Calculated properties

When the (001) facet of NbPd3Te [No. 38] is calculated with r2SCAN meta-GGA (remark: on the second side of (001), next to Te), the energy barrier for dissociating gaseous H2S on the surface (r²SCAN) is 1.52 eV, the H2S dissociation barrier relative to the adsorbed molecule at the r2SCAN level is 1.62 eV, the ETS for H2S dissociation in r2SCAN is 1.52 eV and the energy of dissociatively adsorbed H2S with adjacent fragments, using the r²SCAN functional is 1.39 eV. We ran r2SCAN meta-GGA on the (111) facet of Cu3Pt [No. 221] (remark: on (111), with the saddle 0.34 eV below the gas) and found that its energy barrier for dissociating gaseous H2S on the surface (r²SCAN) is 0.00 eV. When the (100) facet of CoNiSn3 [No. 62] is calculated with r2SCAN meta-GGA (remark: on (100), S next to Sn, H to Ni), the energy barrier for dissociating gaseous H2S on the surface (r²SCAN) is 0.23 eV, the H2S dissociation barrier relative to the adsorbed molecule at the r2SCAN level is 0.39 eV, the ETS for H2S dissociation in r2SCAN is 0.23 eV and the energy of dissociatively adsorbed H2S with adjacent fragments, using the r²SCAN functional is -0.65 eV. When the (11-21) surface of Ni3N [P6322] is calculated with r2SCAN meta-GGA (remark: on (11−21), with the saddle 1.05 eV below the gas), the energy barrier for dissociating gaseous H2S on the surface (r²SCAN) is 0.00 eV. When the (201) facet of In3IrNi [No. 11] is calculated with r2SCAN meta-GGA (remark: on (201), with the saddle 0.43 eV below the gas), the energy barrier for dissociating gaseous H2S on the surface (r²SCAN) is 0.00 eV.